## amorphous 2:1:1 indium-gallium-zinc oxide, O atom (bonded to 3 In and 1 Ga at 1.87 to 2.34 Å), defect-free, melt-quenched sample 6
LAK on r2SCAN geometries results
remark: such values missed their lab check; a learned potential made the glass
¹⁷O quadrupole coupling C_Q (eQV_zz/h): -3.43 MHz

## a-InGaZnO4, O atom (bonded to 2 In, 1 Ga and 1 Zn; 3.15 Å from the defect) at an O vacancy (charge +2; the missing O was bonded to 1 In and 2 Ga; nearest metals Ga at 1.9 Å, Ga at 2.2 Å, In at 2.3 Å, Zn at 2.8 Å and Zn at 2.9 Å)
LAK on r2SCAN geometries results
remark: such values missed their lab check; a learned potential made the glass
¹⁷O quadrupole coupling C_Q (eQV_zz/h): -1.20 MHz

## amorphous 5:1:3 indium-gallium-zinc oxide, O atom (bonded to 1 In, 1 Ga and 2 Zn; to 1 In, 1 Ga and 1 Zn without the defect; 2.48 Å from the defect) at interstitial H (charge -1; as H on metal; nearest metals Zn at 1.7 Å, Ga at 1.7 Å, Zn at 2.8 Å, Zn at 2.9 Å and Ga at 3.1 Å)
LAK on r2SCAN geometries results
remark: such values missed their lab check; a learned potential made the glass; usually not the lowest form at this charge; includes a lasting rearrangement of the glass
¹⁷O quadrupole coupling C_Q (eQV_zz/h): -3.88 MHz

## amorphous indium zinc oxide with an atomic In:Zn ratio of 1:1, O atom (bonded to 1 In and 3 Zn at 1.96 to 2.12 Å), defect-free, melt-quenched sample 1
r²SCAN results
remark: such values missed their lab check; a learned potential made the glass; the sign means little, as η is near 1
¹⁷O quadrupole coupling C_Q (eQV_zz/h): -2.58 MHz
asymmetry parameter of the nuclear quadrupole interaction: 0.93

## amorphous In-Ga oxide (In:Ga = 1:1), O atom (bonded to 3 In and 1 Ga; 3.92 Å from the defect) at interstitial H (charge +1; as a hydroxyl; nearest metals Ga at 2.5 Å, Ga at 2.7 Å, In at 2.7 Å, In at 2.7 Å and Ga at 2.8 Å)
HSE06 on r2SCAN geometries results
remark: such values missed their lab check; a learned potential made the glass
¹⁷O quadrupole coupling C_Q (eQV_zz/h): -3.86 MHz

## amorphous 1:2:1 indium-gallium-zinc oxide, O atom (bonded to 2 Ga and 1 Zn; 3.35 Å from the defect) at interstitial H (charge -1; as a hydroxyl; nearest metals Ga at 2.3 Å, Zn at 2.3 Å, In at 2.6 Å, Ga at 2.8 Å and Ga at 3.0 Å)
LAK on r2SCAN geometries results
remark: such values missed their lab check; a learned potential made the glass; it may ionize in a larger cell; metals trap two of the electrons, and in HSE06 such forms are almost never as stable as charge +1
¹⁷O quadrupole coupling C_Q (eQV_zz/h): 3.97 MHz

## amorphous 3:1:2 indium-gallium-zinc oxide, O atom (bonded to 1 In, 1 Ga and 2 Zn; 3.76 Å from the defect) at interstitial H (charge +1; as a hydroxyl; nearest metals Zn at 2.3 Å, Zn at 2.3 Å, In at 2.6 Å, In at 2.9 Å and In at 3.0 Å)
HSE06 on r2SCAN geometries results
remark: such values missed their lab check; a learned potential made the glass
¹⁷O quadrupole coupling C_Q (eQV_zz/h): 3.96 MHz

## amorphous 4:1:1 indium-gallium-zinc oxide, O atom (bonded to 3 In and 1 Ga; 3.88 Å from the defect) at interstitial H (charge -1; as a hydroxyl; nearest metals Ga at 2.5 Å, In at 2.6 Å, In at 2.7 Å, Ga at 2.8 Å and In at 3.1 Å)
r²SCAN results
remark: such values missed their lab check; a learned potential made the glass; metals trap two of the electrons, and in HSE06 such forms are almost never as stable as charge +1; includes a lasting rearrangement of the glass
¹⁷O quadrupole coupling C_Q (eQV_zz/h): 2.41 MHz
asymmetry parameter of the nuclear quadrupole interaction: 0.29

## amorphous indium zinc oxide with an atomic In:Zn ratio of 2:1, O atom (bonded to 1 In and 2 Zn at 1.88 to 2.07 Å), defect-free, melt-quenched sample 2
r2SCAN with semicore states results
remark: such values missed their lab check; a learned potential made the glass; the sign means little, as η is near 1
¹⁷O quadrupole coupling C_Q (eQV_zz/h): 2.39 MHz

## a-Ga2O3, O atom (bonded to 3 Ga; 3.45 Å from the defect) at interstitial H (charge -1; as a hydroxyl; nearest metals Ga at 2.4 Å, Ga at 2.5 Å, Ga at 2.5 Å, Ga at 2.6 Å and Ga at 2.7 Å)
r²SCAN results
remark: such values missed their lab check; a learned potential made the glass; metals trap two of the electrons, and in HSE06 such forms are almost never as stable as charge +1; includes a lasting rearrangement of the glass
¹⁷O quadrupole coupling C_Q (eQV_zz/h): -3.92 MHz
asymmetry parameter of the nuclear quadrupole interaction: 0.71

## amorphous indium zinc oxide with an atomic In:Zn ratio of 1:5, O atom (bonded to 1 In and 2 Zn at 1.92 to 2.11 Å), defect-free, melt-quenched sample 1
r2SCAN with semicore states results
remark: such values missed their lab check; a learned potential made the glass
¹⁷O quadrupole coupling C_Q (eQV_zz/h): 3.90 MHz

## amorphous 2:2:1 indium-gallium-zinc oxide, O atom (bonded to 1 In, 1 Ga and 1 Zn; 2.56 Å from the defect) at interstitial H (charge -1; as H on metal; nearest metals In at 1.8 Å, In at 1.9 Å, Ga at 2.7 Å, Ga at 3.2 Å and In at 3.4 Å)
r²SCAN results
remark: such values missed their lab check; a learned potential made the glass; usually not the lowest form at this charge
¹⁷O quadrupole coupling C_Q (eQV_zz/h): 5.74 MHz
asymmetry parameter of the nuclear quadrupole interaction: 0.12